Ga2TeS (space group P63mc) by PET-OMat-S+D3(BJ) (machine-learned potential) -> C44 7.66 GPa, Poisson's ratio νH in the Hill approximation 0.266
As2Ga2InSb (space group I-4m2, #119) by SevenNet-l3i5 (machine-learned potential) -> C44 26.26 GPa, Poisson's ratio νH in the Hill approximation 0.295, empirically estimated Vickers hardness 3.329 GPa, longitudinal sound speed in the polycrystalline material 3.789 km s⁻¹, transverse acoustic velocity vT in polycrystalline form 2.044 km s⁻¹, Debye temperature from elastic wave velocities 224.8 K
ordered CaCuAs0.5Sb0.5 (space group P-6m2, #187) by MACE-MPA-0 (machine-learned potential) -> C44 34.95 GPa, Poisson's ratio νH in the Hill approximation 0.247, longitudinal sound speed in the polycrystalline material 4.494 km s⁻¹, transverse acoustic velocity vT in polycrystalline form 2.607 km s⁻¹, Debye temperature from elastic wave velocities 307.1 K
Au-Ag compound Au3Ag2 (space group P4/m, #83) by PET-OMAD-S (machine-learned potential) -> C44 39.00 GPa, Poisson's ratio νH in the Hill approximation 0.387, longitudinal sound speed in the polycrystalline material 3.370 km s⁻¹, transverse acoustic velocity vT in polycrystalline form 1.445 km s⁻¹, Debye temperature from elastic wave velocities 189.8 K
ScRhCuSi2 (scandium rhodium copper silicide) (space group I-4m2, #119) by PET-OMAD-S (machine-learned potential) -> C44 67.11 GPa, Poisson's ratio νH in the Hill approximation 0.342, longitudinal sound speed in the polycrystalline material 5.931 km s⁻¹, transverse acoustic velocity vT in polycrystalline form 2.906 km s⁻¹, Debye temperature from elastic wave velocities 396.8 K
Ba-Au-In compound Ba3Au2In7 (space group R-3m, #166) by SevenNet-0 (machine-learned potential) -> C44 9.57 GPa, Poisson's ratio νH in the Hill approximation 0.385
KIrS2 (potassium iridium sulfide) (space group R-3m, #166) by MACE-MPA-0 (machine-learned potential) -> C44 26.31 GPa, Poisson's ratio νH in the Hill approximation 0.271, longitudinal sound speed in the polycrystalline material 4.386 km s⁻¹, transverse acoustic velocity vT in polycrystalline form 2.457 km s⁻¹, Debye temperature from elastic wave velocities 296.2 K
Hg3ZnSe2Te2 (space group R3m) by Stillinger-Weber (force field) -> C44 16.87 GPa, Poisson's ratio νH in the Hill approximation 0.345, longitudinal sound speed in the polycrystalline material 3.045 km s⁻¹, transverse acoustic velocity vT in polycrystalline form 1.480 km s⁻¹, Debye temperature from elastic wave velocities 160.7 K
Ge3SiSn2 (space group I-4m2, #119) by PET-OMat-S (machine-learned potential) -> C44 42.99 GPa, Poisson's ratio νH in the Hill approximation 0.230, empirically estimated Vickers hardness 5.065 GPa, longitudinal sound speed in the polycrystalline material 4.400 km s⁻¹, transverse acoustic velocity vT in polycrystalline form 2.605 km s⁻¹, Debye temperature from elastic wave velocities 286.1 K
Hf-Ni-Cu-Ga compound Hf2NiCu3Ga2 (space group P3m1, #156) by MACE-MPA-0 (machine-learned potential) -> C44 65.40 GPa, Poisson's ratio νH in the Hill approximation 0.300, longitudinal sound speed in the polycrystalline material 4.720 km s⁻¹, transverse acoustic velocity vT in polycrystalline form 2.523 km s⁻¹, Debye temperature from elastic wave velocities 340.3 K
Co-Ni-Cu compound CoNi5Cu4 (space group P4/mmm, #123) by EAM (force field) -> C44 107.8 GPa, Poisson's ratio νH in the Hill approximation 0.289, longitudinal sound speed in the polycrystalline material 5.296 km s⁻¹, transverse acoustic velocity vT in polycrystalline form 2.887 km s⁻¹, Debye temperature from elastic wave velocities 427.5 K
KLiTe (potassium lithium telluride) (space group P4/nmm, #129) by PET-OMat-S (machine-learned potential) -> C44 10.81 GPa, Poisson's ratio νH in the Hill approximation 0.237, longitudinal sound speed in the polycrystalline material 3.380 km s⁻¹, transverse acoustic velocity vT in polycrystalline form 1.984 km s⁻¹, Debye temperature from elastic wave velocities 209.8 K
ordered Cd0.8Zn0.2S0.2Te0.8 (space group R3m, #160) by Stillinger-Weber (force field) -> C44 19.79 GPa, Poisson's ratio νH in the Hill approximation 0.297, longitudinal sound speed in the polycrystalline material 3.701 km s⁻¹, transverse acoustic velocity vT in polycrystalline form 1.987 km s⁻¹, Debye temperature from elastic wave velocities 210.6 K
CsAcTe2 (cesium actinium telluride) (space group R-3m, #166) by PET-OMat-S (machine-learned potential) -> C44 13.89 GPa, Poisson's ratio νH in the Hill approximation 0.256, longitudinal sound speed in the polycrystalline material 2.677 km s⁻¹, transverse acoustic velocity vT in polycrystalline form 1.532 km s⁻¹, Debye temperature from elastic wave velocities 140.5 K
BaZnSe2 (barium zinc selenide) (space group P42/m, #84) by GGA-PBEsol -> C44 16.66 GPa, Poisson's ratio νH in the Hill approximation 0.292, longitudinal sound speed in the polycrystalline material 3.155 km s⁻¹, transverse acoustic velocity vT in polycrystalline form 1.711 km s⁻¹, Debye temperature from elastic wave velocities 175.2 K, directionally averaged hole effective mass (harmonic mean) 0.610 m_0
BaGaAlS4 (space group P4/nbm) by GGA-PBEsol -> C44 16.80 GPa, Poisson's ratio νH in the Hill approximation 0.270, longitudinal sound speed in the polycrystalline material 4.191 km s⁻¹, transverse acoustic velocity vT in polycrystalline form 2.352 km s⁻¹, Debye temperature from elastic wave velocities 266.9 K